We ran optB88-vdW//r²SCAN+rVV10 on the reaction C8H18O3P* + H2O → OctPO3H2 + OH* at a full inhibitor layer of octylphosphonic acid (bound by OctPO3H2 → PC8H18O3* + ½ H2; 5.7 per nm²) on clean (0001) facet of Ru (1.57 nm² cell) (remark: r2SCAN+rVV10 missed its lab check on layers' densities and losses; a higher saddle may lie on the way; other bonds change too) and found that its ΔETS (vs. separated reactants) is 2.31 eV.
When the reaction Si2Cl6 → SiCl3* + SiCl3* at a full inhibitor layer of aniline (bound by aniline → C6H6N* + ½ H2; 4.5 per nm²) on bare TiN(100) (1.78 nm² cell) is calculated with rev-vdW-DF2//r²SCAN+rVV10 (remark: not checked against measurements; a higher saddle may lie on the way; other bonds change too; the inhibitors move aside, over an unknown barrier), the ΔETS (vs. separated reactants) is 2.72 eV and the ΔETS = ETS(with inhibitor) − ETS(without inhibitor), best site on each surface is 5.01 eV.
When the reaction Si-H* + RuO4 → Si-(RuO4·H)* on α-cristobalite SiO2(101) with 4.9 Si-H per nm² (1.63 nm² cell) is calculated with rev-vdW-DF2//r²SCAN+rVV10 (remark: r2SCAN+rVV10 missed its lab check on barriers), the ΔETS (vs. separated reactants) is 0.15 eV.
When the reaction [C4H9S]* + LaCp3 → C5H5* + [C4H9S]La(C5H5)2* (LaCp3 = tris(cyclopentadienyl)lanthanum) at a full inhibitor layer of butanethiol (bound by BuSH + OH* → C4H9S* + H2O; 3.3 per nm²) on OH-terminated amorphous HfO2 (6.7 OH nm⁻²) (1.19 nm² cell) is calculated with optB88-vdW//r²SCAN+rVV10 (remark: not checked against measurements; an unconfirmed saddle; one patch of a glass that a learned potential made), the ΔETS (vs. separated reactants) is -0.17 eV and the surface reaction barrier starting from the adsorbed state is 1.19 eV.